## *CH3N(C)CH2CN(CH3)CH3 + *O → *CH3N(C)CH2CN(CH2)CH3 + *OH on Ni(111)
r2SCAN+rVV10//rev-vdW-DF2 results
remark: the same calculation in rev-vdW-DF2 missed its lab check
reaction barrier referenced to the separately adsorbed reactants: 1.31 eV

## pseudomorphic Nb on bare WC(0001), ending in W
r2SCAN+rVV10 results
algebraically smaller principal coherency strain vs the film's own bcc (110) (tensile positive, compressive negative): -11.7 %
most tensile principal misfit strain, measured from its own bcc (110) (compression negative): 8.1 %
coherency strain relative to fcc (111) with the same volume per atom (tensile positive): -0.9 %

## a-SiO2 with 4.1 F/nm², reaction Ru(tmm)(CO)3 → Ru(tmm)(CO)2* + CO (Ru(tmm)(CO)3 = tricarbonyl(trimethylenemethane)ruthenium), cell footprint 1.45 nm², gas pressure set to 10 Pa
transition-state theory on r2SCAN+rVV10 results
remark: this method missed its lab check on sticking probabilities; a lower path may exist; one patch of a glass that a learned potential made; the slab has a lower form
activation energy for reaction out of the adsorbed state from the Arrhenius equation at 250 °C: 2.10 eV
base-10 logarithm of the Arrhenius A factor for reaction from the adsorbed precursor state in s⁻¹ at 250 °C: 13.8
decadic logarithm of the rate coefficient in s⁻¹ for reaction out of the adsorbed state at 250 °C: -6.4
log10 of the reverse rate constant in s⁻¹ at 250 °C: 9.2
log10 of the reaction probability per impingement at T = 250 °C: -18.0

## a-InGaZnO4 (6.9 OH/nm²), Al atom (in CH3Al; bonded to C, and to 3 O of the surface) of the adsorbed product of the step O-H* + O-AlMe2* → (O)2AlMe* + CH4 (earlier: AlMe3 monomer binds at O-H and loses Me as CH4), adsorbate coverage of 0.86 per nm²
HSE06 ΔSCF on r2SCAN+rVV10 geometries results
remark: not checked against measurements; one small patch, and a learned potential made the glass; the surface is metastable, as it has a lower form; the product may have lower forms
EB(Al 2p3/2) − EB(Al 2p3/2, Al bonded to 3 C in gaseous AlMe3): -1.15 eV

## dipolar dissociation (DD) channel e⁻ + SiHFI2 → F⁻ + [SiHI2]⁺ + e⁻ (gas phase)
PBE0-D3(BJ)//ωB97X-D3(BJ) results
remark: not checked against measurements
0 K thermochemical limit for the reaction: 10.27 eV

## amorphous In-Ga-Zn oxide (In:Ga:Zn = 2:1:3), In atom (neighbours O at 2.11, 2.13, 2.18, 2.22, 2.27 and 2.36 Å; nearest metal In at 3.07 Å; 4.39 Å from the defect) at an O vacancy holding one H (charge 0; as H on metal; the missing O was bonded to 2 In, 1 Ga and 1 Zn; nearest metals In at 1.7 Å, In at 1.8 Å, Ga at 2.5 Å, Zn at 2.6 Å and Zn at 3.2 Å)
r²SCAN results
remark: not checked against measurements; a learned potential made the glass; this method's Ga and In couplings were 30 to 70% too small in two measured radicals; the isotropic part lacks core polarization; this form is never the stable one in HSE06
isotropic hyperfine parameter a for In-115: -25.7 MHz
principal ¹¹⁵In hyperfine coupling constant of least magnitude: -25.1 MHz
¹¹⁵In hyperfine coupling tensor principal component (intermediate in magnitude): -25.8 MHz
principal value of A(¹¹⁵In) with the largest magnitude: -26.3 MHz

## InAl7N8 in Cm, interstitial Ti, an ordered alloy
r2SCAN with HSE06 band edges results
remark: a lower state may be missing; less sure for a partly filled d or f shell; an unsure finite-size correction; the host's gap may be too narrow
(4+/3+) thermodynamic transition level above the valence band edge: 1.00 eV
(4+/3+) thermodynamic transition level below the conduction band edge: 3.53 eV
(3+/2+) thermodynamic transition level above the valence band edge: 2.29 eV
(3+/2+) thermodynamic transition level below the conduction band edge: 2.24 eV

## gas-phase reaction Al(CH3CH(CH2)CH3)2(N(CH3)2) → Al(CH3CH(CH2)CH2)(CH3CH(CH2)CH3) + HN(CH3)2
transition-state theory on ωB97M-V//PBE0-D3(BJ) with Lindemann falloff results
remark: this method missed its lab check on main-group rates; the saddle lies below the separated products
log₁₀ of the unimolecular rate constant k_uni (s⁻¹) at 300 °C in 100 Pa of N2: -2.8

## the aqueous conversion of [Mn(NH3)4(H2O)2]²⁺ (octahedral, sextet) to [Mn(NH3)4]²⁺ (tetrahedral, sextet), balanced by liquid water
PBE0-D3(BJ)/SMD//B3LYP-D4 with no outer waters results
remark: not checked against measurements
Gibbs energy change under standard-state conditions at 25 °C: 6.4 kJ/mol

## wz-GaN with a cation-site In concentration of 8.33%, zero stress, one Ga44In4N48 special quasirandom structure (SQS)
r2SCAN+rVV10 results
mean Z*⊥(Ga), perpendicular to c: 2.65 e
average Born effective charge of Ga, ∥ c: 2.78 e
mean Z*⊥(In), perpendicular to c: 2.75 e
average Born effective charge of In, ∥ c: 2.91 e
mean Z*⊥(N), perpendicular to c: -2.66 e
average Born effective charge of N, ∥ c: -2.79 e

## molybdenum interstitial in amorphous GeSe2, q = +2, EF = Eg/2 above the VBM, average of the lowest-energy sites of all cells
PBEsol on r2SCAN geometries results
remark: not checked against measurements; a learned potential made the glass; the guest binds to a flaw of the glass in some cells; the glass settled further in some cells
solution energy relative to bulk Mo: 0.84 eV
E_sol (ref. free Mo atom): -6.27 eV

## the aqueous cleavage of the B-O bond of [B(OH)F2-OSiH3]⁻ (a cluster model of borosilicate glass) by water, 3 further explicit waters, in pure water, an alternative to the lowest path found, dissociative path
DLPNO-CCSD(T)/CBS//B3LYP-D4 plus ωB97M-V/SMD solvation results
remark: this method missed its lab check; rough, as a constrained structure stands in for a saddle
effective activation Gibbs energy at 25 °C (maximum rise above the lowest preceding minimum, reactants included): 117.7 kJ/mol

## Al in Fm-3m, cubic, under uniaxial strain perpendicular to (100), in-plane lattice parameters fixed
r²SCAN results
remark: not checked against measurements; in r2SCAN an instability sets in before the peak
theoretical strength σth without Poisson contraction (uniaxial strain, first Cauchy stress peak): 14.9 GPa
critical engineering strain εc at peak tensile stress: 30 %
ideal-strength-to-longitudinal-modulus ratio (σ_ideal/M): 0.104

## gaseous TiCp(OH), name: (cyclopentadienyl)(hydroxo)titanium
ωB97M-V//ωB97X-D3(BJ) results
remark: not checked against measurements
IP_vert: 6.18 eV
IE_ad: 6.08 eV

## bare Cu(111), inhibitor layer of methanesulfonic acid (bound by MeSO3H → CH3SO3* + ½ H2), 1.48 nm² cell
optB88-vdW//r2SCAN+rVV10 results
remark: r2SCAN+rVV10 missed its lab check on layers' densities and losses
maximum coverage before sites run out or added molecules gain over 0.8 eV less than the first: 5.4 molecules per nm²

## reaction 3 Al(C2H5)3(g) + RhF6(g) → RhAl(s) + 2 AlF3(g) + 9 C2H4(g) + 9/2 H2(g)
rev-vdW-DF2 results
remark: this method missed its lab check, putting depositions too far uphill
ZPE-uncorrected reaction energy (electronic energies only): -8.90 eV
Gibbs free energy of reaction at 200 °C and 1 bar partial pressure of each gas: -17.38 eV
Gibbs free energy of reaction at 300 °C and 1 bar partial pressure of each gas: -18.87 eV
Gibbs free energy of reaction at 400 °C and 1 bar partial pressure of each gas: -20.35 eV

## Ge(100)-(2×1) with H-Ge-Ge-H surface dimers, reaction Ge-H* + WF6 → Ge-WF5* + HF (ligand exchange on a hydrogen-ended surface), surface cell area 1.28 nm²
transition-state theory on r2SCAN+rVV10 results
remark: not checked against measurements
log10 k_ads→TS (k in s⁻¹) at 300 °C: -1.7
log10 k_ads→TS (k in s⁻¹) at 400 °C: 0.4

## reaction O2* → 2 O* on Ru/Si-terminated CsCl-type RuSi(110) precovered with 13.4 O per nm², 0.97 nm² surface supercell
r2SCAN+rVV10//rev-vdW-DF2 results
remark: the same calculation in rev-vdW-DF2 missed its lab check on clean surfaces' barriers; the surface itself rearranges; the layer rearranges into a lower form than its reference; the layer has a lower arrangement that the search missed; the layer rearranges into a higher form than its reference, and a lower one may exist; may include a further rebuilding of the surface; the path may rise further; only an estimate, as no saddle converged; the top lies below the separated reactants or products
reverse reaction barrier with respect to separately adsorbed products: 3.94 eV

## gas-phase dissociation BH2(SiMe3)⁺ (rearranged) → BH2⁺ + SiMe3
ωB97M-V//ωB97X-D3(BJ) results
remark: not checked against measurements
dissociation energy at 0 K: 3.69 eV

## a free-standing (001) film of 2 cation layers cut from tetragonal (P42/nmc) Hf0.5Zr0.5O2, indexed on a 3.6 × 3.6 × 5.2 Å cell, Hf and Zr in alternate planes, in-plane lattice relaxed, with areas as cut, bare, held to its symmetry
r2SCAN on r2SCAN+rVV10 geometries results
remark: not checked against measurements; keeps its phase only while its symmetry is held
γ_surf (mean of both faces): 0.75 J m-2
energy above the bulk monoclinic (P21/c) polymorph: 712.9 meV per cation
magnitude of the vacuum-level offset between the two faces: 0.00 eV

## Al7BN8 in Cm, Ta on Al's site, an ordered alloy, on the 4b site with 4 N neighbours at a mean 1.90 Å
DD-RSH-CAM results
remark: spin-orbit coupling matters here, and is left out; less sure for a partly filled d or f shell; the carriers may be the host's own; a charge may not be stable
(−/3−) thermodynamic transition level above the valence band edge: 5.49 eV
(−/3−) thermodynamic transition level below the conduction band edge: 0.42 eV

## 4H-SiC in P63mc, interstitial Fe
r2SCAN with HSE06 band edges results
remark: a lower state may be missing
0–0 transition energy for hole capture starting from charge state 0: 1.68 eV
E_rel (h⁺ capture at q = 0): 0.45 eV
PL band width W(300 K) for hole capture by the 0 state: 0.46 eV

## 5-atom Co cluster on bare distorted cubic TaN(100), lowest-energy isomer identified, without surface reaction
r2SCAN+rVV10 results
remark: this method missed its lab check; the slab's magnetism may be an artefact; a soft, vacancy-free slab, unlike the real crystal
island binding energy per atom with respect to well-separated adatoms (> 0 if bound): 0.80 eV
energy cost of splitting off one atom as an isolated adatom: 1.35 eV
per-atom atomization energy of the supported cluster, to free atoms and the bare surface: 3.67 eV
binding energy relative to separate adsorbed clusters of 3 and 2 atoms (positive if bound): 1.17 eV

## silyl-transfer reaction GeH4 + Si2H6 → GeH3SiH3 + SiH4 in the gas phase
transition-state theory with Eckart tunneling on PW6B95-D3(BJ)//ωB97X-D3(BJ) results
remark: not checked against measurements
log₁₀[k∞(100 °C)/(cm³ molec⁻¹ s⁻¹)]: -52.2
log₁₀[k∞(200 °C)/(cm³ molec⁻¹ s⁻¹)]: -43.7
log₁₀[k∞(300 °C)/(cm³ molec⁻¹ s⁻¹)]: -38.2
log₁₀[k∞(400 °C)/(cm³ molec⁻¹ s⁻¹)]: -34.2

## silver (100) surface, bare before adsorption, with 6.0 × 10¹⁴ Cl atoms/cm² adsorbed, surface unit cell of 1.33 nm²
r2SCAN+rVV10 results
remark: from a provisional projection
initial-state average ICOHP of the back bonds to Ag left unbroken, for surface Ag that gains 2 added Cl neighbors: -0.65 eV
mean ICOHP of remaining silver–silver back bonds after the modification at surface Ag attached to 2 added Cl: -0.58 eV

## HNCS in aqueous solution, singlet, protonated at N; ligand, in any protonation state: thiocyanate
ωB97M-V/SMD//B3LYP-D4 with no outer waters results
HOMO energy level (E_HOMO): -9.593 eV
ε_LUMO (orbital may be diffuse): 0.983 eV
ΔE_solv (continuum model): -6.9 kJ/mol
dipole magnitude: 3.22 D

## electron-impact dissociative attachment of P(O)H2 gas forming P(O)H and H⁻
PBE0-D3(BJ)//ωB97X-D3(BJ) results
remark: not checked against measurements
0 K thermochemical limit for the reaction: 1.63 eV

## bare TiN(100) against amorphous SiO2 terminated by 4.1 OH per nm², initial uptake of HfCl4 after the inhibitor ethanol (100 Pa; a full layer wherever it stays), precursor partial pressure 10 Pa
transition-state theory on r2SCAN+rVV10 (no better than guessing on published processes) results
remark: this method missed its lab check on sticking probabilities; first steps on ideal surfaces, not a film's selectivity; one patch of a glass that a learned potential made; the slab has a lower form; this approach missed its lab check on selectivity; uptake on TiN(100) is rough
log10(rate on TiN(100) / rate on SiO2) at 150 °C: -12.1
log10(rate on TiN(100) / rate on SiO2) at 250 °C: -10.6
log10(rate on TiN(100) / rate on SiO2) at 350 °C: -9.7

## Si3N4, recoil event initiated on the nitrogen sublattice, β-Si3N4 type, PKA site: off 3-fold axes, CN = 3 (Si), cell: 182 atoms, 0 K, PKA direction: [-0.03 -0.1 0.13 1], angle to a PKA→neighbor bond vector = 60°, impact parameter b = 0.3 Å for Si at 3.4 Å along the recoil direction, E_PKA = 56.3 eV, one trajectory
PBEsol on r2SCAN geometries results
remark: not checked against measurements
stored energy of the relaxed damage: 9.85 eV

## anatase phase of TiO2, C2/m phase, (101) film, biaxial strain of +1%
r2SCAN+rVV10 results
remark: not checked against measurements
average Ti bond length: 1.950 Å
shortest Ti bond length: 1.922 Å
Ti effective coordination number: 6
maximum displacement d_max of Ti from its ideal site: 0.02 Å
maximum displacement d_max of O from its ideal site: 0.02 Å

## HN(CH3)2* → N(CH3)2* + H* on the Al-terminated Al3Ti(110) surface
harmonic transition-state theory on rev-vdW-DF2 results
remark: this method missed its lab check on barriers
log₁₀ of the forward rate constant kf (s⁻¹) at 200 °C: 3.1
log₁₀ of the forward rate constant kf (s⁻¹) at 300 °C: 4.9
log₁₀ of the forward rate constant kf (s⁻¹) at 400 °C: 6.2
log10 kb (s⁻¹ per site, unit coverages) at 300 °C: 3.0
log10 γ at 300 °C, γ = reaction probability per gas-surface collision: -2.6

## H interstitial in amorphous Ga-Zn-O (Ga:Zn = 1:2), 156-atom supercell, sample 4
HSE06 (relaxed in HSE06) results
remark: a learned potential made the glass; not checked against measurements; the RPA puts such levels lower in energy
level depth EC − ε(+1/-1) with each charge at its own most stable site (charge -1 limited to the hydride form): -0.47 eV
+1/-1 transition level depth below the conduction band edge, from the global-minimum site of each charge state: -0.47 eV